Simulation summary

Ir (Fm3̄m), 2D triangular Ir clusters (N = 15 atoms) adsorbed on the (111) facet, one enclosed by square-microfacet (A) steps and the other by triangular-microfacet (B) steps, both one atom high on bulk lattice sites, without reconstruction, 6×6 slab supercell; RPBE on rescaled PBEsol geometries (remark: not checked against measurements; includes the corners and the periodic images); energy of the A-step island minus the B-step island's: 1098 meV; energy of the A-step island minus the B-step island's (per atomic spacing of perimeter): 66.8 meV